DFT results

| compound | system | theory | remark | result |
|---|---|---|---|---|
| isolated slab with 6 metal-atom layers built from bulk antipolar Pbca HfO2 in the (001) orientation | indexed on a 10.0 × 5.2 × 5.0 Å cell, with 2 HF taken up on each face per 52 Å² cell | r²SCAN+rVV10 | not checked against measurements | mean bond length in cation layer 1 (counted from the surface, mean of both faces) 2.090 Å; mean bond length in cation layer 2 (counted from the surface, mean of both faces) 2.133 Å; mean bond length in cation layer 3 (counted from the surface, mean of both faces) 2.133 Å |
| polar o-phase (Pca21) ZrO2 (001) film with 4 layers of metal ions and vacuum on both sides | polar axis c, with 2 H2O taken up on each face and 1 × (H⁺ taken off on the positive face and H⁺ added on the negative face) per 27 Å² cell | r²SCAN+rVV10 | not checked against measurements | mean bond length in cation layer 1 (counted from the polarization's positive face) 2.147 Å; mean bond length in cation layer 2 (counted from the polarization's positive face) 2.149 Å; mean bond length in cation layer 3 (counted from the polarization's positive face) 2.149 Å; mean bond length in cation layer 4 (counted from the polarization's positive face) 2.147 Å |
| free-standing (0001) film of 6 cation layers cut from layered hexagonal (P63/mmc) AlN | indexed on a 3.3 × 3.3 × 4.1 Å cell, bare | r²SCAN+rVV10 | not checked against measurements | mean bond length in cation layer 1 (counted from the surface, mean of both faces) 1.922 Å; mean bond length in cation layer 2 (counted from the surface, mean of both faces) 1.946 Å; mean bond length in cation layer 3 (counted from the surface, mean of both faces) 1.943 Å |
| freestanding anatase-phase (I41/amd) TiO2 nanosheet with (100) faces and 8 cation layers | 2×1 cell, with 2 × (O replaced by 2 F) on each face per 72 Å² cell | r²SCAN+rVV10 | not checked against measurements | mean bond length in cation layer 1 (counted from the surface, mean of both faces) 1.894 Å; mean bond length in cation layer 2 (counted from the surface, mean of both faces) 1.944 Å; mean bond length in cation layer 3 (counted from the surface, mean of both faces) 1.941 Å; mean bond length in cation layer 4 (counted from the surface, mean of both faces) 1.946 Å |
| a free-standing (10-10) film of 2 cation layers cut from hexagonal (P-3m1) La2O3 | indexed on a 3.9 × 3.9 × 6.1 Å cell, bare | r²SCAN+rVV10 | not checked against measurements; it may have no barrier to the lower form; only metastable | mean bond length in cation layer 1 (counted from the surface, mean of both faces) 2.377 Å |
| slab model of the tetragonal Hf0.5Zr0.5O2 (101) surface (P42/nmc, free-standing, 5 cation layers) | indexed on a 3.6 × 3.6 × 5.2 Å cell, Hf and Zr in alternate planes, with 4 H2O taken up on each face per 45 Å² cell | r²SCAN+rVV10 | not checked against measurements; it may have no barrier to the lower form; sensitive to the arrangement of H; only metastable | mean bond length in cation layer 1 (counted from the face with the higher vacuum level) 2.124 Å; mean bond length in cation layer 2 (counted from the face with the higher vacuum level) 2.145 Å; mean bond length in cation layer 3 (counted from the face with the higher vacuum level) 2.145 Å; mean bond length in cation layer 4 (counted from the face with the higher vacuum level) 2.145 Å; mean bond length in cation layer 5 (counted from the face with the higher vacuum level) 2.123 Å |
| free-standing (100) film of 5 cation layers cut from body-centred tetragonal (P42/mnm) ZnO | indexed on a 5.5 × 5.5 × 3.3 Å cell, bare | r²SCAN+rVV10 | not checked against measurements | mean bond length in cation layer 1 (counted from the surface, mean of both faces) 1.918 Å; mean bond length in cation layer 2 (counted from the surface, mean of both faces) 1.962 Å; mean bond length in cation layer 3 (counted from the surface, mean of both faces) 1.965 Å |
| a free-standing (100) film of 6 cation layers cut from α-PbO2-type (Pbcn) SnO2 | indexed on a 4.7 × 5.7 × 5.2 Å cell, with 2 HF taken up on each face per 30 Å² cell | r²SCAN+rVV10 | not checked against measurements | mean bond length in cation layer 1 (counted from the surface, mean of both faces) 2.042 Å; mean bond length in cation layer 2 (counted from the surface, mean of both faces) 2.063 Å; mean bond length in cation layer 3 (counted from the surface, mean of both faces) 2.064 Å |
| unsupported (11-20) nanosheet of 7 cation layers taken from the wurtzite polymorph of GaN (P6_3mc) | bare | r²SCAN+rVV10 | not checked against measurements | mean bond length in cation layer 1 (counted from the surface, mean of both faces) 1.869 Å; mean bond length in cation layer 2 (counted from the surface, mean of both faces) 1.945 Å; mean bond length in cation layer 3 (counted from the surface, mean of both faces) 1.954 Å; mean bond length in cation layer 4 (counted from the surface, mean of both faces) 1.947 Å |
| isolated slab of 4 cation layers cut parallel to the (001) plane of β-Ga2O3 (space group C2/m) | indexed on a 12.2 × 3.0 × 5.8 Å cell, bare | r²SCAN+rVV10 | not checked against measurements; it may have no barrier to the lower form; only metastable | mean bond length in cation layer 1 (counted from the face with the higher vacuum level) 1.923 Å; mean bond length in cation layer 2 (counted from the face with the higher vacuum level) 1.921 Å; mean bond length in cation layer 3 (counted from the face with the higher vacuum level) 1.924 Å; mean bond length in cation layer 4 (counted from the face with the higher vacuum level) 1.908 Å |